Computed values

hexagonal Mg2CaBN3 (P63/mmc), (0001) biaxial strain, ε∥ = -1.5%, ε⊥ = 0; MACE-MPA-0 (machine-learned potential) (remark: without LO-TO splitting); highest-frequency Γ mode without LO–TO splitting 1787 cm-1